Simulation summary

Q: What does DFT (PBEsol) give for Al2Ta (No. 180) (external pressure of 12 GPa)?
A: The atomic volume is 15.3 A^3/atom.